First-principles data

Within r2SCAN, TiNiIrZn (I-4m2) is found to have a density of electronic states at ε_F of 0.34 per eV per atom.
praseodymium bismuthide (P4/mmm) was studied in r2SCAN+rVV10, where its L* (CIELAB colour) equals 76, its color coordinate a* equals -1, its b* equals -2 and its C* (CIELAB color) equals 2.
Within r2SCAN, NbFeSn2 (I4mm) is found to have a heat of formation of 0.04 eV per atom.
Within r2SCAN, LaScPt2Zn2 (P-3m1) is found to have an imaginary part of the interband dielectric function at 3 eV of 14 and an imaginary part of the interband dielectric function at 5 eV of 6.0.